Simulation summary

(0001) face of alpha-quartz SiO₂ bearing 9.7 fluorine atoms per square nanometer, etch step (*O)2SiF2 + COF2(g) → (*O)SiF3 + *OCOF (COF2 breaking the Si-O back bond), 1.44 nm² surface cell
functional: HSE06-D3(BJ)//r²SCAN+rVV10 with a ωB97M-V cluster correction
remark: not checked against measurements
adsorption energy before reaction (negative if bound): -0.22 eV
reaction energy (from the separated reactants to the product): 0.66 eV

Si(100)-(2×1), with one H on each dimer atom, etch step (*Ge)2(*SiH)SiH + HCl(g) → (*Ge)(*SiH)SiHCl + *GeH (HCl breaking the Si-Ge back bond; Ge in place of two of the site's Si neighbours), 1.18 nm² cell
functional: HSE06-D3(BJ)//r²SCAN+rVV10
remark: not checked against measurements
adsorption energy before reaction (negative if bound): -0.22 eV
reaction energy (from the separated reactants to the product): -0.09 eV

(2×1)-reconstructed Si₀.₅Ge₀.₅(100) surface with each dimer atom capped by a single hydrogen atom, reaction Si-H* + ZrCl4 → Si-ZrCl3* + HCl (ligand exchange on a hydrogen-ended surface), 1.22 nm² surface cell
functional: RPBE//r²SCAN+rVV10
remark: not checked against measurements; one random arrangement of the alloy
adsorption energy before reaction (negative if bound): 0.48 eV
reaction energy (from the separated reactants to the separated products): 1.78 eV
reaction energy (from the separated reactants to the adsorbed products, before desorption): 1.92 eV
desorption energy of the gaseous product: -0.14 eV

β-Si3N4(0001) with 6.0 OH and 6.0 NH per nm², reaction O-H* + HfCl4 → O-HfCl3* + HCl (first ligand exchange), 1.50 nm² cell
functional: r²SCAN+rVV10
remark: not checked against measurements
adsorption energy before reaction (negative if bound): -1.03 eV
reaction energy (from the separated reactants to the separated products): 0.27 eV
reaction energy (from the separated reactants to the separated products, at the best site found): -0.07 eV
reaction energy (from the separated reactants to the adsorbed products, before desorption): -0.14 eV
desorption energy of the gaseous product: 0.41 eV

Ge(110), with one H on each top Ge atom, etch step (*Ge)(*GeH)2GeH + H2O(g) → (*GeH)2GeH(OH) + *GeH (H2O breaking the Ge-Ge back bond), 1.36 nm² cell
functional: HSE06-D3(BJ)//r²SCAN+rVV10
remark: not checked against measurements
adsorption energy before reaction (negative if bound): -0.13 eV
reaction energy (from the separated reactants to the product): 0.74 eV

clean Si(001)-(2×1) with a single substitutional Sb in the top layer, at the nearest equivalent site not directly bonded to the reaction site, reaction PH3(g) → PH2* + H* (dissociative adsorption) at the two atoms of one dimer (bare Si and bare Si), 2.36 nm² surface cell
functional: HSE06-D3(BJ)//r²SCAN+rVV10
remark: not checked against measurements; the adsorbed state is at another site
adsorption energy before reaction (negative if bound): -1.43 eV

hydroxylated α-Al2O3(0001), with 15.3 bridging OH per nm², reaction O-HfCl3* + H2O → O-HfCl2(OH)* + HCl (co-reactant's ligand exchange; following O-H* + HfCl4 → O-HfCl3* + HCl; the grafted Hf is bonded to one O and two OH of the surface), 1.37 nm² cell
functional: rev-vdW-DF2//r²SCAN+rVV10
remark: not checked against measurements
adsorption energy before reaction (negative if bound): -0.73 eV
reaction energy (from the separated reactants to the separated products): 0.35 eV
reaction energy (from the separated reactants to the adsorbed products, before desorption): -0.17 eV
desorption energy of the gaseous product: 0.53 eV